Simulation summary

zinc-blende GaAs [F-43m], complex of substitutional O on the As site and substitutional N on the As site, charge 0, spin 1/2, about Cs symmetry, nucleus: As with 4 Ga at 2.45 to 2.48 Å, 5.65 Å from the atom with the most spin
functional: HSE06
remark: this charge is never the stable one; the isotropic part lacks core polarization; in a test radical the isotropic part was over 25% off the all-electron value
⁷⁵As A-tensor principal value closest to zero: 23.5 MHz
intermediate-magnitude principal value of the ⁷⁵As hyperfine tensor: 24.0 MHz
largest-magnitude principal value of the ⁷⁵As hyperfine tensor: 40.1 MHz

reaction Ni(EtCp)2(g) + 1/2 Si2Cl6(g) + 1/2 H2(g) → NiSi(s) + 2 cyclo[C(CHCH3)CHCHCHCH](g) + 3 HCl(g)
functional: ωB97M(2) with measured sublimation enthalpies and rev-vdW-DF2's formation energy of the solid
remark: the same calculation in ωB97M-V missed its lab check
ΔH_rxn(298 K): 3.57 eV

CH3 adsorbed on Co/Si-terminated CoSi(100) precovered with 4.3 PF3 per nm², 1.17 nm² cell
functional: rev-vdW-DF2
shortest adsorbate-to-substrate C–Si bond distance: 1.92 Å
shortest adsorbate-to-substrate C–Co bond distance: 2.31 Å
shortest adsorbate-to-substrate H–Co bond distance: 1.79 Å
longest intra-adsorbate C-H bond length: 1.16 Å

amorphous InGaO_x (In/Ga = 1/5), O atom (neighbours Ga at 1.85 Å (which has 4 O), Ga at 1.95 Å (5 O), In at 2.13 Å (3 O); 2.87 Å from the defect) at an O vacancy (charge +1; the missing O was bonded to 1 In and 2 Ga; nearest metals In at 2.1 Å, Ga at 2.2 Å, Ga at 2.4 Å, Ga at 2.8 Å and Ga at 2.8 Å)
functional: HSE06 on r2SCAN geometries
remark: not checked against measurements; a learned potential made the glass; this form is never the stable one in HSE06
A_iso(¹⁷O): -120 MHz
¹⁷O hyperfine principal value (smallest in magnitude): -106 MHz
¹⁷O HFC tensor principal value of intermediate magnitude: -106 MHz
¹⁷O HFC tensor principal value of greatest magnitude: -147 MHz

GaN(10-10) (clean surface), surface N atom (bonded to 3 Ga, and to C of the adsorbate; 0.1 Å below the adsorbate-free surface's top heavy atom) beside intact adsorbed W(CO)6, adsorbed at a surface density of 1.01 × 10¹⁴ per cm²
functional: PBEsol ΔSCF on r2SCAN+rVV10 geometries
remark: its lab check passed, but had no case like this; at best metastable, as a reacted form is lower
BE(N 1s) relative to E_vac of the surface prior to adsorption (single-line experimental calibration): 403.12 eV
N 1s core-level shift with respect to the substrate line: 1.04 eV

amorphous In-Ga-Zn oxide (In:Ga:Zn = 1:3:2), O atom (bonded to 2 Ga and 1 Zn; 3.35 Å from the defect) at an O vacancy holding one H (charge +1; as H on metal; the missing O was bonded to 2 In and 1 Ga; nearest metals In at 1.9 Å, In at 2.1 Å, Ga at 2.8 Å, Zn at 3.3 Å and Ga at 3.4 Å)
functional: HSE06 on r2SCAN geometries
remark: such values missed their lab check; a learned potential made the glass
NQCC C_Q for ¹⁷O: 5.37 MHz

fluorinated (001)-oriented m-HfO2 slab with 7.6 bridge-bonded F atoms per nm², surface Hf atom (bonded to 4 O and 2 F, and to O of the adsorbate; 1.0 Å below the adsorbate-free surface's top heavy atom) beside intact adsorbed acetylacetone (enol), adsorbed at a surface density of 0.95 × 10¹⁴ per cm²
functional: r2SCAN ΔSCF on r2SCAN+rVV10 geometries
remark: its lab check passed, but had no case like this; one of several forms of this termination; the surface is metastable, as it has a lower form; its calibration, in a metal, may not carry over; less sure for a transition metal in a compound
BE(Hf 4f7/2) relative to E_vac of the surface prior to adsorption (single-line experimental calibration): 22.68 eV

O vacancy near the interface of nitrided SiO2 on 4H-SiC(11-20), distance to interface 1 = 2.0 Å, in a-SiO2, Si coordination number 2
functional: HSE06
remark: one site in one model; one charge is only metastable; this method missed its lab check
+2/0 trap level above the valence band edge of 4H-SiC: -0.13 eV
+2/0 charge-transition level with respect to the 4H-SiC CBM, positive below it: 3.26 eV
thermodynamic transition level ε(+2/0) relative to the valence band maximum of amorphous SiO2: 2.42 eV
depth of the (+2/0) defect level below the conduction band edge of amorphous SiO2: 5.05 eV
+1/0 trap level above the valence band edge of 4H-SiC: -0.84 eV
+1/0 charge-transition level with respect to the 4H-SiC CBM, positive below it: 3.98 eV